Computed values

crystal & symmetry & system & functional & remark & result \\
\hline
GeH4 & I-43m & - & rev-vdW-DF2 & doubtful & harmonic average of the effective mass of holes over crystal directions 1.257 m₀ \\
ZrPd7 & Fm-3m & at 3 GPa & r2SCAN meta-GGA & - & Poisson's ratio (Hill) 0.350; longitudinal sound velocity vl (polycrystalline) 5.043 km s⁻¹; polycrystalline shear wave velocity 2.422 km s⁻¹; Debye temperature (elastic) 326.6 K \\
CuZnGaSe3 & Cc & - & BEEF-vdW & - & harmonic average of the effective mass of holes over crystal directions 0.157 m₀ \\
C16H28CuN2O2 & C2/c & - & rVV10 & doubtful & harmonic average of the effective mass of holes over crystal directions 5.049 m₀ \\
In6GaP7 & R3 & - & r2SCAN meta-GGA & - & electron effective mass m* 0.08 m₀ \\
LiIn3Sb2Te2 & P-4m2 & - & PET-MAD-S 1.6 (machine-learned potential) & - & formation energy per atom -0.51 eV atom⁻¹ \\
HgSc2Zr & P4/mmm & on the lattice of MgSc2Zr & r2SCAN meta-GGA & - & mean nearest-neighbour distance 3.164 Å; Hg-site bond length averaged over the 12 nearest neighbours 3.180 Å \\
UAgSb2 & P4/nmm & - & PET-OMat-S (machine-learned potential) & - & elastic tensor component C44 42.62 GPa; Poisson's ratio (Hill) 0.275; longitudinal sound velocity vl (polycrystalline) 3.443 km s⁻¹; polycrystalline shear wave velocity 1.918 km s⁻¹; Debye temperature (elastic) 219.1 K \\
Ca2I3Br & P-3m1 & - & DFT (PBEsol) & - & volume 33.6 Å^3/atom \\
CsSrCaO6Br & R3 & - & r2SCAN meta-GGA & - & volume 16.4 Å^3/atom \\
ZrTe & P6_3mc & - & PET-OMAD-S (machine-learned potential) & - & formation energy per atom -0.35 eV atom⁻¹ \\
Nb4Ni3 & P6/mmm & - & PET-OMat-S (machine-learned potential) & without LO-TO splitting & highest-frequency Γ mode without LO–TO splitting 361 1/cm \\
TiAuNiGa & F-43m & - & HSE06 hybrid DFT & - & DOS within ~0.2 eV of EF 0.375 states/eV per atom; average Fermi velocity 5.936 10⁵ m/s \\
Nb4Cu3 & P6/mmm & - & r2SCAN meta-GGA & - & DOS within ~0.2 eV of EF 0.849 states/eV per atom; Hill shear modulus 72.71 GPa; modulus of elasticity (Hill average) 192.4 GPa; elastic tensor component C11 272.0 GPa; elastic tensor component C12 160.3 GPa; elastic tensor component C13 100.4 GPa \\
PdCu2Al3 & P4/mmm & +0.8% biaxial strain in the (001) plane & r2SCAN meta-GGA & - & εzz (z normal to the (001) plane) -0.848 % \\
HgZn3Se3Te & Imm2 & - & Stillinger-Weber (force field) & - & Hill shear modulus 26.83 GPa; modulus of elasticity (Hill average) 70.74 GPa; Poisson's ratio (Hill) 0.318; longitudinal sound velocity vl (polycrystalline) 4.026 km s⁻¹; polycrystalline shear wave velocity 2.079 km s⁻¹; Debye temperature (elastic) 235.6 K \\
TiZrN2 & C2/m & on the lattice of HfZrN2 & r2SCAN meta-GGA & - & mean nearest-neighbour distance 2.225 Å; Ti-site bond length averaged over the 6 nearest neighbours 2.246 Å \\
Cr3WTi2C6 & C2/m & -4.5% uniaxial strain along [010] & PET-OMat-S (machine-learned potential) & - & elastic strain energy 24.52 meV per atom; stress along the uniaxial loading direction (positive for tension) -18.70 GPa \\
Co2NiAg & P2_1/m & - & DFT (PBEsol) & - & bulk modulus B 184 GPa \\
Nb3TaRu4 & P4/mmm & - & r2SCAN meta-GGA & - & formation energy per atom -0.28 eV atom⁻¹ \\
Pb2HgSSe2 & Cmc2_1 & - & r2SCAN meta-GGA & - & volume 28.7 Å^3/atom \\
Co2Cu2NiAl5 & P-1 & - & HSE06 hybrid DFT & - & DOS within ~0.4 eV of EF 0.327 states/eV per atom \\
Mo3Ag4Cu & P2/m & - & r2SCAN meta-GGA & - & volume 16.0 Å^3/atom \\
Fe2Mn & C2/m & - & PBEsol+DMFT & - & calculated band-gap energy 0.00 eV \\